Calculations on an indium arsenide/In₀.₈₁₂₅Ga₀.₁₈₇₅As₀.₅P₀.₅ heterostructure (substrate: In₀.₈₁Al₀.₁₉As(001)) with HSE06 + SOC yield a ΔE_c (In₀.₈₁₂₅Ga₀.₁₈₇₅As₀.₅P₀.₅ relative to InAs) of 0.273 eV, a ΔE_v (InAs relative to In₀.₈₁₂₅Ga₀.₁₈₇₅As₀.₅P₀.₅) of 0.170 eV, a computed energy gap of InAs of 0.313 eV and a computed energy gap of In₀.₈₁₂₅Ga₀.₁₈₇₅As₀.₅P₀.₅ of 0.757 eV.

With HSE06 + SOC, we obtain for In0.5Al0.3125Ga0.1875Sb/In0.8125Al0.1875Sb on In0.8125Al0.1875Sb(001) a ΔE_c (In₀.₈₁₂₅Al₀.₁₈₇₅Sb relative to In₀.₅Al₀.₃₁₂₅Ga₀.₁₈₇₅Sb) of -0.0560 eV, a ΔE_v (In₀.₅Al₀.₃₁₂₅Ga₀.₁₈₇₅Sb relative to In₀.₈₁₂₅Al₀.₁₈₇₅Sb) of 0.0250 eV, a computed energy gap of In₀.₅Al₀.₃₁₂₅Ga₀.₁₈₇₅Sb of 0.454 eV and a computed energy gap of In₀.₈₁₂₅Al₀.₁₈₇₅Sb of 0.423 eV.

With HSE06 + SOC, we obtain for an AlAs₀.₃₁₂₅P₀.₅₆₂₅Sb₀.₁₂₅/AlAs₁₋ₓPₓ (x = 0.6875) heterostructure (substrate: AlAs₀.₃₁₂₅P₀.₆₈₇₅(001)) a ΔE_c (AlAs₀.₃₁₂₅P₀.₆₈₇₅ relative to AlAs₀.₃₁₂₅P₀.₅₆₂₅Sb₀.₁₂₅) of 0.0318 eV, a ΔE_v (AlAs₀.₃₁₂₅P₀.₅₆₂₅Sb₀.₁₂₅ relative to AlAs₀.₃₁₂₅P₀.₆₈₇₅) of 0.459 eV, a computed energy gap of AlAs₀.₃₁₂₅P₀.₅₆₂₅Sb₀.₁₂₅ of 1.60 eV and a computed energy gap of AlAs₀.₃₁₂₅P₀.₆₈₇₅ of 2.09 eV.

With a dielectric-dependent hybrid + SOC, we obtain for a KTaₓNb₁₋ₓO₃ (x = 0.25)/barium titanate heterostructure (substrate: Ba₀.₅Pb₀.₅Hf₀.₂₅Sn₀.₇₅O₃(001)) (remark: this method failed a lab check: barrier for electrons) a ΔE_c (BaTiO₃ relative to KTa₀.₂₅Nb₀.₇₅O₃) of 0.282 eV.

With HSE06 + SOC, we obtain for an In₀.₁₂₅Al₀.₇₅Ga₀.₁₂₅As/In₀.₁₂₅Al₀.₁₂₅Ga₀.₇₅As₀.₀₆₂₅P₀.₉₃₇₅ heterostructure (substrate: GaAs(001)) a ΔE_c (In₀.₁₂₅Al₀.₁₂₅Ga₀.₇₅As₀.₀₆₂₅P₀.₉₃₇₅ relative to In₀.₁₂₅Al₀.₇₅Ga₀.₁₂₅As) of -0.0786 eV, a ΔE_v (In₀.₁₂₅Al₀.₇₅Ga₀.₁₂₅As relative to In₀.₁₂₅Al₀.₁₂₅Ga₀.₇₅As₀.₀₆₂₅P₀.₉₃₇₅) of 0.0249 eV, a computed energy gap of In₀.₁₂₅Al₀.₇₅Ga₀.₁₂₅As of 1.87 eV and a computed energy gap of In₀.₁₂₅Al₀.₁₂₅Ga₀.₇₅As₀.₀₆₂₅P₀.₉₃₇₅ of 1.81 eV.

Calculations on Al0.3125Ga0.6875N/Al0.1875Ga0.8125N on Al0.1875Ga0.8125N(0001) with HSE06 + SOC yield a ΔE_c (Al₀.₁₈₇₅Ga₀.₈₁₂₅N relative to Al₀.₃₁₂₅Ga₀.₆₈₇₅N) of -0.157 eV, a computed energy gap of Al₀.₃₁₂₅Ga₀.₆₈₇₅N of 3.85 eV and a computed energy gap of Al₀.₁₈₇₅Ga₀.₈₁₂₅N of 3.60 eV.

With a dielectric-dependent hybrid + SOC, we obtain for an yttrium scandate/barium titanate heterostructure (substrate: SrTiO₃(001)) (remark: this method failed a lab check: barrier for electrons) a ΔE_c (BaTiO₃ relative to YScO₃) of -3.50 eV.

Calculations on a cadmium selenide/Zn₀.₀₆₂₅Cd₀.₁₈₇₅Mg₀.₇₅Se heterostructure (substrate: Zn₀.₁₂₅Cd₀.₈₇₅Se(001)) with HSE06 + SOC yield a ΔE_c (Zn₀.₀₆₂₅Cd₀.₁₈₇₅Mg₀.₇₅Se relative to CdSe) of 0.925 eV, a ΔE_v (CdSe relative to Zn₀.₀₆₂₅Cd₀.₁₈₇₅Mg₀.₇₅Se) of 0.529 eV, a computed energy gap of CdSe of 1.37 eV and a computed energy gap of Zn₀.₀₆₂₅Cd₀.₁₈₇₅Mg₀.₇₅Se of 2.83 eV.

Calculations on a cadmium telluride/Cd₀.₈₁₂₅Mg₀.₁₈₇₅S₀.₀₆₂₅Se₀.₀₆₂₅Te₀.₈₇₅ heterostructure (substrate: CdTe(001)) with HSE06 + SOC yield a ΔE_c (Cd₀.₈₁₂₅Mg₀.₁₈₇₅S₀.₀₆₂₅Se₀.₀₆₂₅Te₀.₈₇₅ relative to CdTe) of -0.0127 eV, a ΔE_v (CdTe relative to Cd₀.₈₁₂₅Mg₀.₁₈₇₅S₀.₀₆₂₅Se₀.₀₆₂₅Te₀.₈₇₅) of 0.129 eV, a computed energy gap of CdTe of 1.27 eV and a computed energy gap of Cd₀.₈₁₂₅Mg₀.₁₈₇₅S₀.₀₆₂₅Se₀.₀₆₂₅Te₀.₈₇₅ of 1.38 eV.

With HSE06 + SOC, we obtain for a Zn₀.₆₂₅Cd₀.₃₇₅S₀.₅₆₂₅Se₀.₄₃₇₅/In₀.₁₂₅Al₀.₈₇₅As₀.₆₈₇₅P₀.₃₁₂₅ heterostructure (substrate: GaAs(110)) (remark: this method failed a lab check: barrier for electrons) a ΔE_c (In₀.₁₂₅Al₀.₈₇₅As₀.₆₈₇₅P₀.₃₁₂₅ relative to Zn₀.₆₂₅Cd₀.₃₇₅S₀.₅₆₂₅Se₀.₄₃₇₅) of 0.395 eV.

With HSE06 + SOC, we obtain for an AlₓGa₁₋ₓSb (x = 0.125)/gallium antimonide heterostructure (substrate: GaSb(001)) a ΔE_c (GaSb relative to Al₀.₁₂₅Ga₀.₈₇₅Sb) of -0.0695 eV, a ΔE_v (Al₀.₁₂₅Ga₀.₈₇₅Sb relative to GaSb) of -0.0576 eV, a computed energy gap of Al₀.₁₂₅Ga₀.₈₇₅Sb of 0.716 eV and a computed energy gap of GaSb of 0.589 eV.

Calculations on a GaAs₁₋ₓSbₓ (x = 0.375)/In₀.₅₆₂₅Al₀.₂₅Ga₀.₁₈₇₅As heterostructure (substrate: InP(001)) with HSE06 + SOC yield a ΔE_c (In₀.₅₆₂₅Al₀.₂₅Ga₀.₁₈₇₅As relative to GaAs₀.₆₂₅Sb₀.₃₇₅) of -0.146 eV, a ΔE_v (GaAs₀.₆₂₅Sb₀.₃₇₅ relative to In₀.₅₆₂₅Al₀.₂₅Ga₀.₁₈₇₅As) of 0.491 eV, a computed energy gap of GaAs₀.₆₂₅Sb₀.₃₇₅ of 0.637 eV and a computed energy gap of In₀.₅₆₂₅Al₀.₂₅Ga₀.₁₈₇₅As of 0.981 eV.